Simulation summary

Ge3 Sn4 (#1); r²SCAN; lattice constant a: 4.376 Å; lattice parameter b: 7.597 Å; unit-cell parameter c: 13.11 Å
Cr1 Pt3 Si4 Y2 (#115); r²SCAN; lattice constant a: 4.081 Å; unit-cell parameter c: 10.24 Å
In2 Ni9 Sc1 (#12), Ga-on-In substitution, sublattice concentration 1/6; r²SCAN; lattice constant a: 8.277 Å; lattice parameter b: 4.780 Å; unit-cell parameter c: 8.280 Å; average distance from the dopant site to its 16 nearest neighbors: 2.871 Å; volumetric strain based on volume per atom: -0.858 %
antiperovskite Sr3NBi, P-on-N substitution, sublattice concentration 1/7; r²SCAN; lattice constant a: 5.297 Å; average distance from the dopant site to its 6 nearest neighbors: 2.842 Å; volumetric strain based on volume per atom: 4.297 %